Computed values

WRhNi2 in I4/mmm, -1.5% biaxial strain in the (100) plane
functional: MACE-MPA-0 (machine-learned potential)
volume: 12.8 Å³/atom

V2PdSi2 in P4/mbm
functional: PET-OMat-S (machine-learned potential)
volume: 13.6 Å³/atom

Ti2BiSb3 in Fmm2
functional: vdW-DF
formation energy: -0.18 eV/atom

Ti3In in P4/mmm
functional: HISS
remark: doubtful
mean Fermi velocity: 4.466 10⁵ m/s

C14H12O8S4 in P-1, +2% biaxial strain in the (001) plane
functional: TPSSh
theoretical smallest direct gap: 1.701 eV

Mg4Hf4Cu3AgCd4 in P-43m
functional: GGA-PBEsol
theoretical band gap: 0.00 eV

Ge3Si4C3 in Cm, +1% (100) biaxial strain
functional: HSE
volume: 14.4 Å³/atom

MoAsP in P2/c
functional: GGA-PBEsol
volume: 15.5 Å³/atom

W2CrTe4Se2 in P3m1, magnetic moments reversed on every other (0001) plane
functional: BEEF-vdW
density of states within about 0.4 eV of the Fermi level: 0.376 states/eV per atom
largest spin moment on one atom: 2.484 μB

Au7Ag in Fm-3m
functional: GGA-PBEsol
formation energy: -0.02 eV/atom

Li2AlBSe4 in I-4
functional: PET-OMAD-S+D3(BJ) (machine-learned potential)
shear modulus (Hill average): 17.54 GPa
Young's modulus (Hill average): 47.15 GPa
elastic constant C11: 75.30 GPa
elastic constant C12: 31.15 GPa
elastic constant C13: 46.20 GPa
elastic constant C33: 55.81 GPa

B5P2As2Sb in R3m
functional: rSCAN
theoretical smallest direct gap: 1.923 eV

SbTl3 in Pm-3m
functional: HSE
density of states within about 0.4 eV of the Fermi level: 0.399 states/eV per atom

Y3Hg2Al7 in R-3m
functional: HSE
remark: doubtful: it includes the strain energy of another functional's geometry
formation energy: -0.44 eV/atom

In2Ga3P5 in Cm
functional: r²SCAN
formation energy: -0.44 eV/atom

RuCo3Ni4Ge4 in P3m1
functional: GGA-PBEsol
net magnetic moment: 0.08 μB/atom

Co3Pd2 in P4/mmm
functional: GGA-PBEsol
volume: 12.3 Å³/atom

C5H4N2O3Se2 in P-1, under 2 GPa pressure
functional: PET-OMat-S+D3(BJ) (machine-learned potential)
volume: 10.6 Å³/atom

CrFe3PtNi in Pm
functional: vdW-DF2
remark: doubtful
net magnetic moment: 0.87 μB/atom

CdAlAsTe in R3m
functional: RPA@r2SCAN
formation energy: -0.50 eV/atom

C6H9N5Pd in P-1, under 8 GPa pressure
functional: HSE06+D3(BJ)
theoretical band gap: 4.12 eV

La2OsFeSi4 in Amm2
functional: PET-OMat-S (machine-learned potential)
remark: without LO-TO splitting
highest zone-center phonon frequency: 436 cm-1

Ti2NbCo6Ni3 in R3m
functional: PET-OMat-S (machine-learned potential)
volume: 11.8 Å³/atom

Hf2SnS4Se2 in P3m1, under 0.5 GPa pressure
functional: MACE-MPA-0+D3(BJ) (machine-learned potential)
volume: 22.5 Å³/atom